{"formula": "B2Mn4TaTi", "sg": "Amm2", "case": "uniaxial [100] strain of +0.8%", "xc": "SOGGA", "density of states within about 0.2 eV of the Fermi energy [states/eV per atom]": 0.868, "spin polarization near the Fermi level [%]": -12.97, "largest local magnetic moment (spin contribution) [Bohr magnetons]": 0.316}